DFT results

* clean Al(111), ordered monolayer of the phosphonic acid C8H19O3P (R-PO(OH)2 → RPO3H* + ½ H2, R = octyl), grafting density 3.63 molecules/nm², 1 per simulation cell: rev-vdW-DF2 (remark: this kind of calculation missed its lab check; such tilts were far too large) chain tilt angle from the surface normal 53 °